| Crystal | Symmetry | Case | Method | Result |
|---|---|---|---|---|
| Si<sub>2</sub>N<sub>2</sub>O | Cmc2<sub>1</sub>, orthorhombic | at 6 GPa | DFT-PBEsol | longest O bond length in the first coordination shell 1.627 Å; relative volume variation -5.288 % |
| ordered Mo<sub>0.5</sub>W<sub>0.5</sub>N | P-6m2, hexagonal | - | DFT-r2SCAN | lowest zone-center optical phonon frequency (negative if imaginary) 117.2 cm⁻¹ |